[sX-LDA] LiCu2TaSeS3 [C2]: calculated bandgap energy = 2.52 eV
[r2SCAN meta-GGA] Li2InScSSe3 [P1]: calculated bandgap energy = 2.59 eV
[rev-vdW-DF2] PtS2 [P63mc], on the lattice of PbS2: second-order elastic constant C44 = 8.72 GPa
[DFT (PBEsol)] Hg5Se4Te [P3m1]: cell length a = 4.397 Å, lattice constant c = 35.98 Å, crystal density = 7.972 g/cc, mean nearest-neighbour (NN) spacing = 2.679 Å
[mTASK] chalcopyrite-type CuPN2: strong-absorption edge at α = 10 × 10⁴ cm⁻¹ = 3.924 eV, spectral reflectance at 589 nm = 16.44 %, optical constant n at 589 nm = 2.364, k (589 nm) = 0.000, optical constant n at 193 nm = 2.209, k (193 nm) = 0.868
[HISS] C6H5ClN2 [P-1], P = 6 GPa: calculated direct gap E_g,dir = 3.690 eV
[HISS] Sc3Ag3VS8 [R-3m], on the lattice of Sc3Ag3VSe8: net spin moment = 0.07 Bohr magnetons per atom
[GFN1-xTB (tight binding)] SiBi4Te7 [P-3m1] (remark: without LO-TO splitting): highest phonon wavenumber at q = 0 (without LO–TO splitting) = 240 1/cm
[r2SCAN meta-GGA] Mg3Cd2ZnTe6 [P3m1] (remark: without LO-TO splitting): highest phonon wavenumber at q = 0 (without LO–TO splitting) = 281 1/cm
[r2SCAN meta-GGA] TlInTe [C2/m]: N(E) within ~0.2 eV of E_F = 0.104 states/eV per atom
[r2SCAN meta-GGA] Ta3V2Al6 [Cmmm]: crystal density = 7.801 g/cc, mean nearest-neighbour (NN) spacing = 2.617 Å, cell length a = 4.337 Å, lattice parameter b = 28.37 Å, lattice constant c = 2.791 Å, mean distance d_avg of the 13 nearest atoms from the V site = 2.854 Å
[r2SCAN meta-GGA] hcp Pd [P63/mmc] (remark: without LO-TO splitting): highest phonon wavenumber at q = 0 (without LO–TO splitting) = 213 1/cm